Computed values

compound; symmetry; functional; CBM effective mass [m_e]
dibismuth trisulfate (Bi2(SO4)3); #14; r2SCAN; 2.20
Rb2Y2TeSe3; P3m1; r²SCAN+rVV10; 0.56
C9H10AgClN6O4; P-1; r²SCAN+rVV10; 8.60
Cs3Bi2Cl9; P-3m1; r²SCAN+rVV10; 0.65
Cs3Ca2Br7; I4/mmm; r²SCAN+rVV10; 0.40
Cs7NaSi8; Pa-3; r2SCAN; 0.77
ZrY3O6; #148; r2SCAN; 2.00
dineptunium pentoxide (Np2O5); #15; r2SCAN; 4.80